First-principles data

When substitutional oxygen on the carbon site in 4H-SiC [P6$_{3}$mc, No. 186] (4H polytype, carbon h site, +1 charge state with 1 unpaired spin) is calculated with r2SCAN + T-matrix (remark: not checked against measurements; the defect's scattering is probably a little low; a charged defect's resonance can depend on the cell's size; leaves out scattering by the defect's spin or reorientation), the lowest resonance frequency of phonon scattering from scattering phase shifts, sharp and broad resonances alike is 6.2 THz.

We ran PBEsol (partly with r2SCAN force constants) + T-matrix on interstitial Fe in zinc-blende ZnSe [F-43m] (charge +1, 3 unpaired electrons) (remark: not checked against measurements; the defect's scattering is probably a little low; a charged defect's resonance can depend on the cell's size; leaves out scattering by the defect's spin or reorientation) and found that its lowest resonance frequency of phonon scattering from scattering phase shifts, sharp and broad resonances alike is 1.4 THz.

When substitutional silver in Si (charge state +1) is calculated with r2SCAN + T-matrix (remark: not checked against measurements; rough, as its electronic state depends on the k-points; sensitive to a small gap between the defect's levels), the lowest resonance frequency of phonon scattering from scattering phase shifts, sharp and broad resonances alike is 1.5 THz.

When substitutional magnesium on the tin site in rutile SnO$_{2}$ [P4$_{2}$/mnm, No. 136] (q = -1, spin S = 1/2) is calculated with PBEsol (partly with r2SCAN force constants) + T-matrix (remark: not checked against measurements; the defect's scattering is probably a little low; a charged defect's resonance can depend on the cell's size; leaves out scattering by the defect's spin or reorientation; the change in the bonds probably reaches beyond the atoms calculated; sensitive to a small gap between the defect's levels), the lowest resonance frequency of phonon scattering from scattering phase shifts, sharp and broad resonances alike is 2.7 THz.

We ran PBEsol (partly with r2SCAN force constants) + T-matrix on substitutional zinc on the silicon site in zinc-blende GeSi [F-43m, No. 216] (ordered host, defect in charge state -2) (remark: not checked against measurements; the real, disordered material conducts heat much less well) and found that its lowest resonance frequency of phonon scattering from scattering phase shifts, sharp and broad resonances alike is 2.1 THz.

We ran HSE06 (partly with r2SCAN force constants) + T-matrix on Cr on Al's site in wurtzite AlN [P63mc] (neutral, 3 unpaired electrons) (remark: not checked against measurements; leaves out scattering by the defect's spin or reorientation; from a small supercell, whose images affect the defect strongly; the force constants are rough) and found that its lowest resonance frequency of phonon scattering from scattering phase shifts, sharp and broad resonances alike is 4.5 THz.

We ran HSE06 (partly with r2SCAN force constants) + T-matrix on substitutional bismuth on the arsenic site in GaAs (zero net charge) (remark: not checked against measurements) and found that its lowest resonance frequency of phonon scattering from scattering phase shifts, sharp and broad resonances alike is 1.7 THz.

We ran HSE06 (partly with r2SCAN force constants) + T-matrix on an interstitial oxygen atom in c-BN (charge state -2) (remark: not checked against measurements; the defect's scattering is probably a little low; a charged defect's resonance can depend on the cell's size) and found that its lowest resonance frequency of phonon scattering from scattering phase shifts, sharp and broad resonances alike is 10 THz.

We ran HSE06 (partly with r2SCAN force constants) + T-matrix on substitutional iron on the gallium site in beta-Ga$_{2}$O$_{3}$ (Ga octahedral site, q=+2, 3 unpaired spins) (remark: not checked against measurements; the defect's scattering is probably a little low; a charged defect's resonance can depend on the cell's size; leaves out scattering by the defect's spin or reorientation; the change in the bonds probably reaches beyond the atoms calculated) and found that its lowest resonance frequency of phonon scattering from scattering phase shifts, sharp and broad resonances alike is 5.7 THz.

When substitutional tantalum on the aluminum site in AlAs (charge-neutral, N↑ − N↓ = 2) is calculated with r2SCAN + T-matrix (remark: not checked against measurements; leaves out scattering by the defect's spin or reorientation), the lowest resonance frequency of phonon scattering from scattering phase shifts, sharp and broad resonances alike is 1.9 THz.

When substitutional iron on the indium site in InP (charge-neutral, N↑ − N↓ = 5) is calculated with r2SCAN + T-matrix (remark: not checked against measurements; leaves out scattering by the defect's spin or reorientation), the lowest resonance frequency of phonon scattering from scattering phase shifts, sharp and broad resonances alike is 2.4 THz.

When substitutional carbon on the oxygen site in MgO (net charge +4, off-centre C in the optimised geometry, akin to an interstitial with an adjacent vacancy) is calculated with HSE06 (partly with r2SCAN force constants) + T-matrix (remark: not checked against measurements; the defect's scattering is probably a little low; a charged defect's resonance can depend on the cell's size), the lowest resonance frequency of phonon scattering from scattering phase shifts, sharp and broad resonances alike is 4.5 THz.

When substitutional yttrium on the indium site in GaInZnO$_{4}$ [R3m, No. 160] (ordered model, charge q = 0) is calculated with PBEsol (partly with r2SCAN force constants) + T-matrix (remark: not checked against measurements; the real, disordered material conducts heat much less well), the lowest resonance frequency of phonon scattering from scattering phase shifts, sharp and broad resonances alike is 2.5 THz.

When an interstitial nitrogen atom in bixbyite In$_{2}$O$_{3}$ (charge state +3) is calculated with HSE06 (partly with r2SCAN force constants) + T-matrix (remark: not checked against measurements; the defect's scattering is probably a little low; a charged defect's resonance can depend on the cell's size; rough, as an atom is too loosely held to be harmonic), the lowest resonance frequency of phonon scattering from scattering phase shifts, sharp and broad resonances alike is 2.5 THz.

We ran HSE06 (partly with r2SCAN force constants) + T-matrix on substitutional arsenic on the nitrogen site in GaN (q = +1, spin S = 1/2) (remark: not checked against measurements; the defect's scattering is probably a little low; a charged defect's resonance can depend on the cell's size; leaves out scattering by the defect's spin or reorientation; rough, as its electronic state depends on the k-points) and found that its lowest resonance frequency of phonon scattering from scattering phase shifts, sharp and broad resonances alike is 3.0 THz.

When substitutional platinum on the zinc site in ZnO (off-site Pt, q = -1, total spin moment 1 μ$_{B}$) is calculated with r2SCAN + T-matrix (remark: not checked against measurements; the defect's scattering is probably a little low; a charged defect's resonance can depend on the cell's size; leaves out scattering by the defect's spin or reorientation), the lowest resonance frequency of phonon scattering from scattering phase shifts, sharp and broad resonances alike is 0.97 THz.

We ran PBEsol (partly with r2SCAN force constants) + T-matrix on substitutional hafnium in C [Fd-3m, No. 227] (zero net charge) (remark: not checked against measurements; from a small supercell, whose images affect the defect strongly) and found that its lowest resonance frequency of phonon scattering from scattering phase shifts, sharp and broad resonances alike is 3.8 THz.

We ran HSE06 (partly with r2SCAN force constants) + T-matrix on interstitial H in ZnTe [F-43m] (charge -1) (remark: not checked against measurements; the defect's scattering is probably a little low; a charged defect's resonance can depend on the cell's size; rough, as an atom is too loosely held to be harmonic) and found that its lowest resonance frequency of phonon scattering from scattering phase shifts, sharp and broad resonances alike is 0.80 THz.

We ran r2SCAN + T-matrix on substitutional lithium on the beryllium site in wurtzite BeO [P6$_{3}$mc, No. 186] (charge state -1) (remark: not checked against measurements; the defect's scattering is probably a little low; a charged defect's resonance can depend on the cell's size) and found that its lowest resonance frequency of phonon scattering from scattering phase shifts, sharp and broad resonances alike is 19 THz.

When a vacancy on O's site in monoclinic ZrO2 [P21/c] (threefold O site, charge +2) is calculated with PBEsol (partly with r2SCAN force constants) + T-matrix (remark: not checked against measurements; the defect's scattering is probably a little low; a charged defect's resonance can depend on the cell's size; the host's anharmonic force constants fit less well than usual; a lower structure may have been missed; this charge state may not be the stable one), the lowest resonance frequency of phonon scattering from scattering phase shifts, sharp and broad resonances alike is 7.4 THz.